Calculated properties

At the optB88-vdW//r2SCAN+rVV10 level, the reaction Mo(MeCp)(CO)2(NO) → Mo(MeCp)(CO)(NO)* + CO* (Mo(MeCp)(CO)2(NO) = dicarbonyl(methylcyclopentadienyl)(nitrosyl)molybdenum) on clean (0001) facet of Ru (1.01 nm² cell) (remark: not checked against measurements) shows a reaction energy from the separated reactants to the adsorbed products, with the surface annealed of -4.56 eV.